Calculated properties

PtPdLa2 (#11) | DFT-r2SCAN | mean Bader atomic volume of lanthanum: 22.6 Å3 | mean Bader atomic volume of palladium: 26.9 Å3 | mean Bader atomic volume of platinum: 29.7 Å3
MnMgSi4O10 (#130) | r2SCAN+U | mean Bader atomic volume of magnesium: 5.2 Å3 | mean Bader atomic volume of manganese: 13.4 Å3 | mean Bader atomic volume of silicon: 2.7 Å3 | mean Bader atomic volume of oxygen: 16.5 Å3